compound; space group; case; functional; remark; surface energy [J/m2]
Na₂CdTiO₄(1 0 0) surface; I4̄; 7.6 Å thick layer; MACE-MPA-0 (machine-learned potential); -; 0.9
GdGa₂(101̄1) surface; P6/mmm; 10.8 Å thick layer; r²SCAN; -; 1.1
Pb₃CdS₂Se₂(112̄0) surface; R3̄m; 6.2 Å thick layer; HISS+SOC; doubtful: it includes the strain energy of another functional's geometry; 0.4
In4GaAs3Sb2; Cm; (010) surface, 4.4 Å film; GGA-PBEsol; -; 0.4
BeHgS₂(1 0 0) surface; Pmn2₁; 7.4 Å thick layer; PET-OMat-S (machine-learned potential); -; 0.2
CsSnSb(1 1 0) surface; C2/m; 8.4 Å thick layer; GGA-PBEsol; -; 0.3
RhTeS₂(112̄0) surface; R3̄m; 8.8 Å thick layer; SevenNet-l3i5 (machine-learned potential); -; 0.6
Ti₂PtNiAl₂(112̄0) surface; P6̄m2; 4.3 Å thick layer; HISS; doubtful: it includes the strain energy of another functional's geometry; 2.1
Hg₂ZnS₃(0 1 0) surface; Cmc2₁; 10.5 Å thick layer; GGA-PBEsol; -; 0.3
Pb₂SnSTe₂(112̄0) surface; P3̄m1; 6.6 Å thick layer; GGA-PBEsol; -; 0.5
La₃Au₂Ag₃(101̄0) surface; P6̄2m; 6.4 Å thick layer; GGA-PBEsol; -; 1.2
Pt₂AuZn₆(1 0 0) surface; C2/m; 8.1 Å thick layer; r²SCAN; -; 1.4
NiCu₃(1 1 0) surface; P4/mmm; 3.5 Å thick layer; MEAM (force field); -; 1.5
GeSi8C; R3m; (11-20) surface, 7.4 Å film; PET-MAD-S 1.6 (machine-learned potential); -; 1.2
Cu7Al; R-3m; (11-20) surface, 6.4 Å film; SOGGA; doubtful: it includes the strain energy of another functional's geometry; 1.8
TaRhNiZn(1 0 0) surface; I4̄m2; 3.9 Å thick layer; r²SCAN; -; 2.3
Au3Cu7; C2/m; (100) surface, 19.9 Å film; r²SCAN+SOC; doubtful: it includes the strain energy of another functional's geometry; 1.5
Sc₅IrZn₄(1 0 1) surface; P4/mmm; 12.8 Å thick layer; BEEF-vdW; doubtful: it includes the strain energy of another functional's geometry; 1.5
IrGa2; P-62m; (10-10) surface, 6.1 Å film; SevenNet-l3i5 (machine-learned potential); -; 1.0
Zr3Ir2RhAl3; P-62m; (10-10) surface, 18.3 Å film; GGA-PBEsol; -; 2.3
LaAu2ZnGa2; P-3m1; (10-10) surface, 11.4 Å film; HSE; doubtful: it includes the strain energy of another functional's geometry; 1.2
Mg₂Cd₃S₂Se₃(0 1 0) surface; Cm; 4.2 Å thick layer; HSE; -; 0.3
Mo2PtC; P-3m1; (10-10) surface, 10.0 Å film; PET-OMAD-S (machine-learned potential); -; 2.1
YTlSeTe; P-6m2; (11-20) surface, 10.5 Å film; HSE; -; 0.5